{"compound": "SrTiO3 in the amorphous state", "system": "reaction Sr-O + NH3 → Sr-NH2 + H-O of one molecule with one Sr-O bond, at one 2.41 Å Sr–O bond chosen for a low-energy transition state, attacked Sr bonded to 7 O, leaving O bonded to 2 Ti and 1 Sr at 106° and 159° to that bond, in the product", "method": "r2SCAN+rVV10", "remark": "a learned potential made the glass; other bonds change too; the attacked bond doesn't fully break", "net atomic charge on the attacked Sr (Bader) [e]": 1.63, "Bader charge on the leaving O atom [e]": -1.37, "q_Bader(N of the molecule) [e]": -1.38, "Bader charge of the transferred hydrogen [e]": 0.63}